Task: estimate the r2SCAN+D3(BJ) result for Ag2S3 (#166) (at 7.5 GPa).
Answer: change in volume -6.468 %

Task: estimate the HSE06 hybrid DFT result for Ag2ZnSnS4 (#121) (at 6 GPa).
Answer: change in volume -8.093 %

Q: What does DFT (PBEsol) give for VZnGa (#194) (at 1.5 GPa)?
A: The change in volume is -1.058 %.

Q: What does r2SCAN meta-GGA give for SnGe5 (#8) (at 1.5 GPa) (remark: doubtful: the cell may not be fully relaxed)?
A: The change in volume is -2.387 %.

Task: estimate the r2SCAN meta-GGA result for Zr5Ru4Co (#123) (at 12 GPa).
Answer: change in volume -5.586 %

Task: estimate the r2SCAN+D3(BJ) result for C20H14N2O8 (P-1) (at 4 GPa).
Answer: change in volume -13.55 %

Q: What does r2SCAN meta-GGA give for In4GeS3 (#139) (at 2 GPa)?
A: The change in volume is -2.737 %.

Task: estimate the HSE06 hybrid DFT result for Na2SnBrI3 (#107) (at 6 GPa).
Answer: change in volume -23.29 %

Task: estimate the HSE06+D3 result for C3I3N3 (#167) (at 1.5 GPa).
Answer: change in volume -12.71 %

Task: estimate the DFT (PBEsol) result for CuCrTe2 (#166) (at 8 GPa).
Answer: change in volume -20.13 %

Task: estimate the HSE06+D3 result for N (#12) (at 1 GPa).
Answer: change in volume -14.18 %

Q: What does HSE06+D3 give for Kr (P63/mmc) (at 4 GPa)?
A: The change in volume is -39.72 %.

Task: estimate the r2SCAN meta-GGA result for LaZn3Al (#107) (at 8 GPa).
Answer: change in volume -8.323 %

Q: What does HSE06+D3 give for SiH8 (#119) (at 0.5 GPa)?
A: The change in volume is -10.64 %.

Task: estimate the HSE06 hybrid DFT result for FeGaAl (I4mm) (at 2 GPa).
Answer: change in volume -1.176 %

Q: What does DFT (PBEsol) give for RaMnTeO6 (#149) (at 6 GPa)?
A: The change in volume is -5.337 %.

Task: estimate the r2SCAN meta-GGA result for Si7Ge2Sn5 (#160) (at 3 GPa).
Answer: change in volume -3.982 %

Q: What does HSE06+D3 give for In3Se2S (P3m1) (at 1.5 GPa)?
A: The change in volume is -5.800 %.

Q: What does DFT (PBEsol) give for Mn2Fe3Al4 (#164) (at 4 GPa)?
A: The change in volume is -2.307 %.

Task: estimate the HSE06 hybrid DFT result for La4Ti3O12 (#148) (at 12 GPa).
Answer: change in volume -6.190 %

Q: What does r2SCAN+D3(BJ) give for NbS2 (#187) (at 1 GPa)?
A: The change in volume is -2.456 %.

Q: What does r2SCAN+rVV10 give for Mo2Re2S3Te5 (#156) (at 1 GPa)?
A: The change in volume is -2.560 %.

Task: estimate the r2SCAN meta-GGA result for Nb5CN4 (#166) (at 20 GPa).
Answer: change in volume -5.527 %

Task: estimate the r2SCAN meta-GGA result for Ge3Si4C3 (#160) (at 3 GPa).
Answer: change in volume -2.475 %